First-principles data

Task: estimate the rVV10 result for MnCoAl2 [P4/mmm].
Answer: density of states within about 0.2 eV of the Fermi level 0.706 states/eV per atom, mean Fermi velocity 2.886 10⁵ m/s, spin polarisation near the Fermi level -65.27 %, largest spin moment on one atom 1.625 μB, magnetocrystalline anisotropy (positive for an easy axis) -0.063 meV/atom and magnetocrystalline anisotropy per volume (positive for an easy axis) -0.824 MJ/m³

Q: What does HSE06 give for TiZrCN [#160] (uniaxial strain ∥ [1-100]: -0.8%)?
A: The density of states within about 0.2 eV of the Fermi level is 0.240 states/eV per atom and the mean Fermi velocity is 8.150 10⁵ m/s.

Task: estimate the PBEsol result for ScBi (scandium monobismuthide) [#221].
Answer: density of states within about 0.2 eV of the Fermi level 1.475 states/eV per atom

Task: estimate the MGGAC result for ScCo2Ga2 [I4/mmm] (on the lattice of YCo2Ga2).
Answer: density of states within about 0.2 eV of the Fermi level 0.530 states/eV per atom

Task: estimate the HISS result for La₅Ga₄ [#12].
Answer: density of states within about 0.2 eV of the Fermi level 0.557 states/eV per atom

Task: estimate the LDA result for PtCo [#166] (at the lattice parameters of PtRu).
Answer: density of states within about 0.2 eV of the Fermi level 1.227 states/eV per atom, mean Fermi velocity 3.560 10⁵ m/s, spin polarisation near the Fermi level -67.22 % and largest spin moment on one atom 1.875 μB
Experimentally, unstrained PtCo (CuAuI type, P4/mmm) has an ordered moment of 1.6 μB (for Co, atomically ordered).

Task: estimate the rev-vdW-DF2 result for HfZr₂Se₃Te₃ [#156].
Answer: density of states within about 0.2 eV of the Fermi level 0.266 states/eV per atom

Task: estimate the PBEsol result for Cr₂Mn [#12] (biaxially strained by -1.5% in the (010) plane).
Answer: density of states within about 0.2 eV of the Fermi level 1.194 states/eV per atom, energy relative to the unstrained cell 8.447 meV/atom and mean in-plane stress, positive in tension -8.504 GPa

Q: What does optB86b-vdW give for VCrAs2 [Pmc21]?
A: The density of states within about 0.2 eV of the Fermi level is 0.811 states/eV per atom.

Task: estimate the rev-vdW-DF2 result for RuPtP [F-43m].
Answer: density of states within about 0.2 eV of the Fermi level 0.348 states/eV per atom and mean Fermi velocity 8.345 10⁵ m/s

Task: estimate the AM05 result for Rh₅Ni [#65].
Answer: density of states within about 0.2 eV of the Fermi level 1.735 states/eV per atom

Q: What does v2-sregTM give for ScGe₂ (scandium digermanide) [#63]?
A: The density of states within about 0.2 eV of the Fermi level is 0.394 states/eV per atom.

Q: What does optB88-vdW give for LaCuAl [P-6m2] (on the lattice of LaPdAl)?
A: The density of states within about 0.2 eV of the Fermi level is 1.148 states/eV per atom and the mean Fermi velocity is 2.730 10⁵ m/s.

Q: What does r²SCAN give for VTi₂S₂Se₄ [#156] (at the lattice parameters of TaTi₂S₂Se₄)?
A: The density of states within about 0.2 eV of the Fermi level is 0.128 states/eV per atom, the spin polarisation near the Fermi level is 54.96 % and the largest spin moment on one atom is 1.217 μB.

Q: What does HSE06 give for YHf₂Al₄ [#139]?
A: The density of states within about 0.2 eV of the Fermi level is 0.530 states/eV per atom.

Q: What does MVS give for Zr₂W₂N₃ [#12] (uniaxial strain ∥ [100]: +0.8%)?
A: The density of states within about 0.2 eV of the Fermi level is 0.234 states/eV per atom.

Task: estimate the PBEsol result for U₂NBiSe₂ [#115].
Answer: density of states within about 0.2 eV of the Fermi level 1.948 states/eV per atom, spin polarisation near the Fermi level 80.41 % and largest spin moment on one atom 2.066 μB

Task: estimate the PBEsol result for PdPtNi₆ [#187] (spin-unpolarized).
Answer: density of states within about 0.2 eV of the Fermi level 3.018 states/eV per atom and energy relative to the ferromagnetic start 52.89 meV per Ni atom

Q: What does PBEsol give for InGa₃N₃Sb [#8] (at the lattice parameters of InAl₃N₃Sb)?
A: The density of states within about 0.2 eV of the Fermi level is 0.387 states/eV per atom.

Q: What does PBEsol give for Co3Pd2Fe3 [P3m1]?
A: The density of states within about 0.2 eV of the Fermi level is 1.248 states/eV per atom, the spin polarisation near the Fermi level is -68.07 %, the largest spin moment on one atom is 2.609 μB, the magnetocrystalline anisotropy (positive for an easy axis) is -0.179 meV/atom, the magnetocrystalline anisotropy per volume (positive for an easy axis) is -2.392 MJ/m³ and the orbital moment of the most magnetic element is 0.072 μB.

Task: estimate the HSE06 result for CaAuAs [#187].
Answer: density of states within about 0.2 eV of the Fermi level 0.172 states/eV per atom and mean Fermi velocity 5.826 10⁵ m/s

Q: What does SCAN give for GaSnBi [#107] (biaxially strained by -0.5% in the (100) plane)?
A: The density of states within about 0.2 eV of the Fermi level is 0.483 states/eV per atom and the mean Fermi velocity is 11.35 10⁵ m/s.

Q: What does HSE06 give for Mg₂NiAl [#194] (uniaxial strain ∥ [1-100]: -1.5%)?
A: The density of states within about 0.2 eV of the Fermi level is 0.250 states/eV per atom, the energy relative to the unstrained cell is 0.952 meV/atom and the uniaxial stress, positive in tension is -1.477 GPa.

Q: What does rSCAN give for GaAl₃N₃As [#156]?
A: The density of states within about 0.2 eV of the Fermi level is 0.070 states/eV per atom.

Q: What does mTASK give for Ta₂HfVC₃ [#8]?
A: The density of states within about 0.2 eV of the Fermi level is 0.384 states/eV per atom.

Task: estimate the HSE06 result for Mo₂Co [#140].
Answer: density of states within about 0.2 eV of the Fermi level 0.736 states/eV per atom, shear modulus (Hill average) 124.1 GPa, Young's modulus (Hill average) 326.2 GPa, elastic constant C11 473.1 GPa, elastic constant C12 235.3 GPa and elastic constant C13 189.4 GPa

Task: estimate the LDA result for Cu₅Al₃ [#156] (remark: doubtful).
Answer: density of states within about 0.2 eV of the Fermi level 0.330 states/eV per atom

Q: What does TM give for Zr₂WSi₂ [#127]?
A: The density of states within about 0.2 eV of the Fermi level is 0.321 states/eV per atom.

Task: estimate the r²SCAN result for Cu2NiSn [R3m] (at 2.5 GPa).
Answer: density of states within about 0.2 eV of the Fermi level 0.395 states/eV per atom

Q: What does HSEsol give for FeCo₂Ni₂ [#160] (biaxially strained by +0.75% in the (0001) plane) (remark: doubtful: the cells may be in different spin or electronic states, so their differences needn't come from the stated change)?
A: The density of states within about 0.2 eV of the Fermi level is 0.321 states/eV per atom, the spin polarisation near the Fermi level is -35.92 % and the largest spin moment on one atom is 3.105 μB.

Q: What does r²SCAN give for VB₃ [#166] (uniaxial strain ∥ [1-100]: +0.8%)?
A: The density of states within about 0.2 eV of the Fermi level is 0.155 states/eV per atom, the energy relative to the unstrained cell is 0.813 meV/atom and the uniaxial stress, positive in tension is 4.331 GPa.

Task: estimate the LDA result for MgRhCo₂C [#123].
Answer: density of states within about 0.2 eV of the Fermi level 0.815 states/eV per atom, spin polarisation near the Fermi level -36.33 % and largest spin moment on one atom 0.411 μB